1. Sc$_3$SeSi (space group No. 11): PET-MAD-S 1.6 (machine-learned potential) volume per atom 21.9 Å3/atom
2. SiSn (space group P3m1), neutral Sn vacancy (site 3 of 4), 32-atom cell, Sn-rich: MACE-MPA-0 (machine-learned potential) energy of formation 1.36 eV
3. InMgRh$_4$Zn$_2$ (space group No. 123), neutral Mg vacancy (VMg), supercell size: 32 atoms, reference: pure elements: PET-MAD-S 1.6 (machine-learned potential) energy of formation 3.19 eV
4. ordered AlP$_{0.5}$Sb$_{0.5}$ (space group No. 122), As at the Sb position (AsSb), 1 of 16 replaced: r2SCAN+rVV10 energy of substitution -0.70 eV
5. Ag$_2$Cl$_4$CuLi (space group No. 121): GFN1-xTB (tight binding) volume per atom 22.9 Å3/atom
6. CScSeY (space group No. 186), neutral Se vacancy (VSe), supercell size: 32 atoms, reference: pure elements: DFT-HSE06 (remark: doubtful: it includes the strain energy of another functional's geometry) energy of formation 4.24 eV
7. Fe$_4$Mn$_8$Y (space group No. 71), Cr at the Mn position (CrMn) (14-fold site), 1 of 16 replaced: DFT-PBEsol (remark: doubtful) DOS within ~0.4 eV of E$_F$ 1.259 states/eV per atom, DOS spin polarization near E$_F$ -3.27 %, total spin magnetic moment of the cell 1.226 μ_B, maximum site-projected spin moment 1.823 μ_B
8. CdHgSSe (space group No. 31), (100) surface plane, 8.5 Å thick: HISS (remark: doubtful: it includes the strain energy of another functional's geometry) surface formation energy 0.25 J m⁻²
9. Au8Cu4Bi (space group C2/m), neutral Bi-on-Au antisite (site 2 of 4), 26-atom cell: DFT-PBEsol DOS within ~0.4 eV of E$_F$ 0.360 states/eV per atom
10. O$_3$PdTe (space group No. 11): rVV10 bulk elastic modulus 44 GPa
11. Pt$_3$Sb$_2$ (space group No. 72), (010) surface plane, 11.0 Å thick: DFT-r2SCAN DOS within ~0.2 eV of E$_F$ 0.430 states/eV per atom
12. Y2RhNiAl, (100) film, about 8 Å thick (on the ordered crystal's own axes), with In for the outermost Al: BEEF-vdW calculated VBM–CBM gap 0.00 eV
13. Ba2CuAgNi2F12 (space group C2): DFT (LDA) net spin moment 0.33 μB/atom
14. Y2PdAu3Ga4 (space group C222), Sn substituting for Ga (site 2 of 3), 1 in 12: DFT-PBEsol energy of substitution 0.36 eV
15. CuLaPdZn (space group No. 160), Al at the Zn position (AlZn), 1 of 8 replaced: DFT-r2SCAN energy of substitution -0.41 eV
16. As$_2$Cs$_5$Cu (space group No. 166), (10-10) surface plane, 7.1 Å thick: r2SCAN+D3(BJ)-ATM (remark: doubtful: it includes the strain energy of another functional's geometry) surface formation energy 0.30 J m⁻²
17. Hg$_2$O$_3$Zn (space group No. 36), (100) surface plane, 15.8 Å thick: EV93 ionization energy 4.45 eV
18. In$_7$Rh$_4$Y$_3$ (space group No. 2): DFT-r2SCAN lattice constant a 4.417 angstrom, lattice parameter b 8.367 angstrom, lattice constant c 9.111 angstrom
19. Mg3Cd2Zn3Se8 (space group Pm), Hg substituting for Zn (site 2 of 3), 1 in 6: PET-OMat-S (machine-learned potential) energy of substitution 0.96 eV
20. AuGaZr (space group No. 186), (11-20) surface plane, 4.4 Å thick: DFT-PBEsol calculated VBM–CBM gap 0.00 eV
21. ordered Ga$_{0.25}$Al$_{0.75}$As (space group No. 156), Pb at the Al position (PbAl) (site 2 of 3), 1 of 12 replaced: DFT-r2SCAN energy of substitution 2.28 eV
22. Ag$_2$Au$_2$BiIn$_2$Sb (space group No. 38): rMS-RPBEl (remark: doubtful: it includes the strain energy of another functional's geometry) enthalpy of mixing ΔH$_{mix}$ from the Amm2 end members In$_2$Au$_4$BiSb and In$_2$Ag$_4$BiSb -1.181 meV atom⁻¹
23. Sc4GaAlN2 (space group P-6m2): DFT-r2SCAN volume per atom 15.9 Å3/atom
24. KAu3Sn3 (space group Pmmn), (001) surface, 9.3 Å film: DFT-r2SCAN mean distance to the closest neighbouring atom 2.895 angstrom, film thickness (nucleus to nucleus) 7.451 angstrom, shortest interatomic distance 2.773 angstrom
25. BaSn$_2$Zn (space group No. 15), Ag at the Zn position (AgZn), 1 of 8 replaced: DFT-r2SCAN energy of substitution 0.01 eV
26. CoCuPt$_2$ (space group No. 166), (11-20) surface plane, 13.4 Å thick: BEEF-vdW net spin moment 0.60 μB/atom
27. inverse perovskite Ba$_3$OPb (space group No. 221): MACE-MPA-0 (machine-learned potential) polycrystalline longitudinal sound velocity 3.145 km s⁻¹, transverse elastic wave velocity in the polycrystal 1.804 km s⁻¹, Θ$_D$ (elastic) 184.4 K
28. CrPt2Al4 (space group C2/m), Ga substituting for Al (11-fold site), 1 in 24: DFT-r2SCAN DOS within ~0.4 eV of E$_F$ 0.178 states/eV per atom, total spin magnetic moment of the cell 0.023 μ_B, maximum site-projected spin moment 3.327 μ_B
29. Ba$_3$CaH$_4$Mg$_4$P$_4$ (space group No. 107): PET-OMat-S (machine-learned potential) transverse elastic wave velocity in the polycrystal 2.655 km s⁻¹, Θ$_D$ (elastic) 316.4 K
30. LiFeTi2O6 (space group R3), Na substituting for Li, 1 in 4: DFT-r2SCAN (remark: not the ground state) lattice constant a 5.059 angstrom, lattice constant c 13.82 angstrom, average distance from the dopant site to its 6 nearest neighbors 2.255 angstrom, change in cell volume per atom 1.605 %
31. HfNi2Si2 (space group I4/mmm), (100) surface, 7.4 Å film: DFT-r2SCAN mean distance to the closest neighbouring atom 2.336 angstrom, film thickness (nucleus to nucleus) 6.017 angstrom, shortest interatomic distance 2.211 angstrom
32. As$_8$Ge$_3$Hg$_2$Mg$_2$Pb (space group No. 5): PET-OMat-S (machine-learned potential) volume per atom 27.2 Å3/atom